Simulation summary

[DFT-PBEsol] Ruddlesden-Popper Sr2TiO4, (001) film at +0.5% biaxial strain, space group I4/mmm, the ideal Ruddlesden-Popper cell's axes a ≤ b (remark: the same calculation in r2SCAN+rVV10 missed its lab check; r2SCAN+rVV10 missed a lab check of how strain shifts anatase's soft mode): soft-mode frequency along the a axis = 108 cm-1, wavenumber of the soft transverse optical phonon polarised along b = 108 cm-1, wavenumber of the soft transverse optical phonon polarised along c = 212 cm-1, fraction of the a-axis ionic permittivity due to the soft mode = 0.88, relative contribution of the soft mode to the lattice dielectric constant along b = 0.88, soft-mode share of the c-axis lattice permittivity = 0.32
[PBEsol at r2SCAN's lattice] HfZrO4 [Pc], vacancy of Zr next to interstitial H, polar orthorhombic phase, Hf and Zr in alternate (001) planes, charge -3, C1 symmetry: H–O bond length at the defect = 0.979 Å, H···A distance (A = nearest acceptor faced by the defect H, here O) = 2.277 Å
[LAK on r2SCAN geometries] amorphous Ga-Zn oxide (Ga:Zn = 2:1), O atom (bonded to 2 Ga and 1 Zn at 1.84 to 1.94 Å), defect-free, quenched sample 1 (remark: such values missed their lab check; a learned potential made the glass): electric quadrupole coupling constant C_Q of the O-17 nucleus = 4.88 MHz
[r2SCAN+rVV10] tetragonal (P42/nmc) ZrO2 with Al on 12.5% of the cation sites, Ge on 6.25% of the cation sites and compensating vacancies on 3.12% of the O sites, stress-free, one quasi-random Zr26Al4Ge2O62 cell (remark: the tetragonal cell is distorted, and is tetragonal only on average): volume per cation site = 32.88 Å3
[DFT (r2SCAN)] single Cl atom inserted into amorphous Ti₄₂Si₈N₅₀, in one cell, at the highest saddle of the easiest endless path, with nearby atoms Si 2.08, Ti 2.35, Ti 2.67, Ti 2.73 Å away (remark: a learned potential made the glass): Bader effective charge of Cl = -0.85 e, approximate partial volume of Cl = 18.1 Å3, maximum host-atom displacement d_max (found for titanium) = 0.99 Å
[r2SCAN+rVV10+SOC] Mo on Hf's site in free-standing monolayer 1T-HfS2 (remark: such values missed their lab check): (-1/0) defect level above the top of the valence band = 0.66 eV, (-1/0) defect level below the bottom of the conduction band = 0.90 eV, Fermi-level position of the 0/-1 charge-state transition, with the vacuum level as zero = -5.98 eV
[RPBE + defect scattering theory] Ru [P63/mmc], Cu on Ru's site: orientationally averaged specific residual resistivity (dilute limit) = 5.05 μΩ cm per at.%
[B3LYP-D4/C-PCM] the intermediate in the aqueous cleavage of the Si-H bond of Si(GeH3)2(OH)-H (a cluster model of SiGe) by HF2⁻, 3 further explicit waters, etchant at 1 mol/L, associative path; at this point: adduct: internuclear distance of the scissile Si–H bond to the leaving group = 1.486 Å, d(Si–F) of the new bond = 1.785 Å, ∠(new ligand–central atom–leaving group) = 90 °
[r2SCAN+rVV10] polar orthorhombic HfO₂ containing Ce on 12.5% of the cation sites in a planar arrangement, adjacent cation planes normal to the a axis being filled in turn, stress-free, Hf28Ce4O64 cell, uniform polarization reversal through the tetragonal structure (remark: not checked against measurements; the tetragonal structure is no minimum here, so the path may pass by others): ferroelectric switching energy barrier = 62.5 meV per formula unit, E_reversed − E_initial (dopants fixed in place) = -0.1 meV per formula unit, half the switched polarization along c = 51.0 μC/cm2
[HSE06 on r2SCAN geometries] amorphous multicomponent oxide with In, Ga and Zn cations in a mole ratio of 2:1:1, O atom (bonded to 3 In and 1 Zn at 1.93 to 2.34 Å), defect-free, quenched sample 2 (remark: such values missed their lab check; a learned potential made the glass): electric quadrupole coupling constant C_Q of the O-17 nucleus = -2.16 MHz
[HSE06-D3(BJ)//r2SCAN+rVV10] dried a-SiO₂ with strained, exposed Si sites and 1.4 free OH/nm², SiCl4 adsorbed, 1.45 nm² cell (remark: not checked against measurements; one patch of a glass that a learned potential made; the slab has a lower form): E_ads of the molecule (negative = bound) = -0.71 eV
[ωB97M-V without VV10//ωB97X-D3(BJ)] gaseous SnF(NH2)2, name: diamidofluorotin (remark: not checked against measurements): orientationally averaged static electronic polarizability = 9.67 Å3